RPBE-D3//r2SCAN+rVV10 predicts that GaMe3 adsorbed on chlorinated rutile TiO2(110), with 2.6 terminal Cl and 2.6 bridging Cl per nm² (0.87 intact molecules per nm²) (remark: not checked against measurements; depends on the slab's thickness; at best metastable, as a reacted form is lower in r2SCAN+rVV10) has an adsorption energy (negative if bound) of -0.74 eV.

PBE0-D3(BJ)//ωB97X-D3(BJ) predicts that the gas-phase dissociation H2NO → HNO + H (remark: not checked against measurements) has a dissociation energy at 0 K of 2.94 eV.

HSE06 (partly with r2SCAN force constants) + T-matrix and Boltzmann transport predicts that an interstitial Si atom (Si_i) in wurtzite AlN (+2 charge state, 1 × 10²⁰ defects per cm³, excluding scattering by free carriers, isotropic average) (remark: the same calculation in r2SCAN missed its lab check on dopants that give free carriers; the defect's scattering is probably a little low; rough, as a distortion around the defect is nearly unstable) has a drop in κ_lat at T = 300 K of 67 % and a 1/κ_defective − 1/κ_pristine at 300 K of 5.9 m K/kW.

HSE06 on r2SCAN+rVV10 geometries gives Sc-doped wurtzite GaN with Sc on 8.33% of cation sites (no applied stress, one quasirandom Ga44Sc4N48 supercell, single-domain homogeneous reversal by way of the h-BN-type structure) a theoretical E_gap (at the transition state) of 2.78 eV.

PBE0-D3(BJ)//ωB97X-D3(BJ) gives the electron-induced ion-pair dissociation of gaseous MoH(CO) into CO⁺ and MoH⁻ (remark: not checked against measurements; a ground state's spin is unsure) a thermochemical threshold Eth(0 K) of 14.61 eV.

HSE06 on r2SCAN geometries predicts that a single interstitial Al atom in a-SiOCN:H with 11% H (q = 0, average of the lowest-energy sites of the cells) (remark: not checked against measurements; the glass is a bond-switching model) has a solution energy with a gas-phase Al atom as reference of -2.35 eV.

rev-vdW-DF2 predicts that an ordered monolayer of the amine C4H11N (R-NH2 → RNH2*, R = butyl) on adsorbate-free Co(0001) surface (5.44 molecules/nm², 2 per cell) (remark: this kind of calculation missed its lab check; such tilts were far too large) has an average cant angle of the tails, measured from the surface normal of 18.5 degrees.

PBE0-D3(BJ)/SMD//B3LYP-D4 gives the aqueous cleavage of the Si-Sb bond of SiH2(OH)-SbH2 (a cluster model of antimony-doped silicon) by F⁻ (3 additional explicit H₂O, etchant at 1 mol L⁻¹, associative reaction path) (remark: this method missed its lab check) a Gibbs free energy barrier at 25 °C (largest rise from the reactants or any preceding minimum) of 46.7 kJ mol⁻¹ and a log10 of the reaction rate per bond in 1/s from the Eyring equation at 25 °C with 1 M etchant of 4.6.

RPBE//rev-vdW-DF2 predicts that Si(CH3)3(OH)(ads) → Si(CH3)3(ads) + OH(ads) on Mo(110) has a reaction barrier measured from the adsorbed reactant of 1.01 eV and an Ea,app (from the gas-phase reactant) of 0.88 eV.

optB88-vdW//r2SCAN+rVV10 predicts that the reaction Si-H* + aniline → Si-NHPh* + H2 on dimerized Si(100)-(2×1) slab bearing one NH2 per dimer along one side of the row and one H per dimer along the other (surface cell area 1.18 nm²) (remark: not checked against measurements) has an energy of the adsorbed products relative to the separated reactants of -0.70 eV, a net reaction energy with reactants and products at infinite separation of -0.65 eV and a by-product desorption energy of 0.06 eV.

HSE06 on r2SCAN geometries predicts that an O atom (bonded to 4 In at 2.08 to 2.60 Å) in amorphous InGaZnO_x (In/Ga/Zn molar ratio 2/1/1) (pristine structure from quench run 7) (remark: such values missed their lab check; a learned potential made the glass) has a ¹⁷O NMR quadrupolar coupling parameter C_Q of 3.87 MHz.

r2SCAN-D4//ωB97X-D3(BJ) predicts that the gas-phase dissociative ionization e⁻ + TaCl2(NMe2) → TaCl(NMe2)⁺ + Cl + 2 e⁻ (remark: not checked against measurements; a ground state's spin is unsure) has a thermochemical threshold Eth(0 K) of 11.42 eV.

optB88-vdW//r2SCAN+rVV10 predicts that the reaction HfCp(NMe2)3 → C11H22HfN3* + H* (by C-H scission; HfCp(NMe2)3 = (cyclopentadienyl)tris(dimethylamido)hafnium) at a full inhibitor layer of pivalic acid (bound by tBuCOOH → C5H9O2* + ½ H2; 3.8 per nm²) on Ru(0001) (clean surface) (surface cell area 1.57 nm²) (remark: not checked against measurements; a product has no bond to the surface, and might desorb) has an energy of the adsorbed products relative to the separated reactants of 0.03 eV.

HSE06 on r2SCAN geometries gives a Ga atom (bonded to 4 O; 3.46 Å from the defect) at an O vacancy holding one H (charge +1; as H on metal; the missing O was bonded to 1 Ga and 2 Zn; nearest metals Zn at 1.8 Å, Zn at 2.6 Å, Ga at 3.5 Å, Zn at 3.6 Å and Zn at 3.6 Å) in InGaZnO4 in the amorphous state (remark: such values missed their lab check; a learned potential made the glass; includes a lasting rearrangement of the glass) a C_Q(⁷¹Ga) of 8.4 MHz.

ωB97M-V//ωB97X-D3(BJ) gives Cl atom loss from gaseous WF2Cl2 to form WF2Cl (remark: not checked against measurements) a dissociation energy at 0 K of 3.74 eV.

HSE06 predicts that a Si atom (bonded to 3 O at 1.63 to 1.64 Å and 1 N at 1.70 Å; bonded to the added N; 5.7 Å into the amorphous SiO2 from the interface) at an O vacancy with added NH (charge 0; 6.3 Å into the amorphous SiO2 from the interface) in a stack of model 2 of an amorphous SiO2 film on amorphous InGaZnO4 (remark: one small model of the interface) has an IAO partial charge on Si in the ground state of 1.78 e.

CCSD(T)//PBE0-D3(BJ) predicts that the gas-phase reaction [ZnCl(NEt2)]2 → 2 ZnCl(NEt2) (remark: not checked against measurements) has a dissociation enthalpy at 298 K of 194.0 kJ mol⁻¹.

scalar-relativistic r2SCAN gives an isolated system of one neutral xenon atom and one neutral lanthanum atom (zero of energy at infinitely separated atoms, lowest electronic state obtained) (remark: not checked against measurements; r2SCAN's free La atom has a configuration that isn't the lowest in CCSD(T)) an interaction energy at a separation of 3.25 Å of 0.084 eV, an interaction energy at a separation of 3.5 Å of 0.003 eV and an interaction energy at a separation of 3.75 Å of -0.020 eV.

HSE06 gives Al on Si's site next to a vacancy of C in 4H-SiC [P63mc] (4H polytype, charge -2, spin 1/2, on the hexagonal site of Si and the quasi-cubic site of C, about Cs symmetry, nucleus: C with 4 Si at 1.85 to 1.91 Å, 3.73 Å from the atom with the most spin, mean of 2 alike) a carbon-13 contact hyperfine coupling of 2.75 MHz, a b(¹³C) (where A∥ = a + 2b) of 1.02 MHz, a spin density integrated over the atom's Voronoi cell of 0.009 electrons and an atomic p spin population ρp (PAW sphere) of 0.004 electrons.

B2GP-PLYP-D3(BJ)//ωB97X-D3(BJ) predicts that gaseous RhCl3⁺ (quartet, cation of: rhodium trichloride) (remark: a ground state's spin is unsure) has a doublet-state electronic energy with respect to the quartet state of 0.19 eV.

r2SCAN+rVV10 gives an isolated Ar atom on free-standing pristine single-layer 1H-MoS2 (saddle-point configuration for penetration) a harmonic wavenumber ν̃ of the highest-frequency guest mode (rigid membrane) of 484 cm⁻¹, a 2nd highest harmonic wavenumber of the guest with the sheet frozen of 481 cm⁻¹ and a real wavenumber along the path with the sheet held still of 221 cm-1.

r2SCAN-D4//ωB97X-D3(BJ) predicts that the gas-phase dissociative ionization e⁻ + TiCl4(NMe3) → TiCl4⁺ + NMe3 + 2 e⁻ (remark: not checked against measurements) has a thermochemical threshold Eth(0 K) of 11.77 eV.

optB88-vdW//r2SCAN+rVV10 gives the reaction C4H9S* → C4H8 + S* + H* at a full inhibitor layer of butanethiol (bound by BuSH + OH* → C4H9S* + H2O; 3.3 per nm²) on amorphous HfO2 with 6.7 OH per nm² (1.19 nm² cell) (remark: r2SCAN+rVV10 missed its lab check on layers' densities and losses; one patch of a glass that a learned potential made) an energy barrier to reaction of 2.03 eV, a ΔE_rxn to the adsorbed products of 1.06 eV, a reaction energy to the separated products of 1.97 eV and a by-product desorption energy of 0.91 eV.

HSE06 gives a substitutional N impurity at the O site (N_O) in wurtzite ZnO (charge 0, spin 1/2, about Cs symmetry, nucleus: Zn with 1 N at 1.96 Å and 3 O at 1.97 to 1.99 Å, 1.96 Å from the atom with the most spin) (remark: its structure isn't quite that of the measured centre; the isotropic part lacks core polarization) a ⁶⁷Zn A-tensor principal value closest to zero of -6.43 MHz, a principal component of A(⁶⁷Zn) with the second-largest absolute value of -18.4 MHz and a principal component of A(⁶⁷Zn) with the largest absolute value of -19.3 MHz.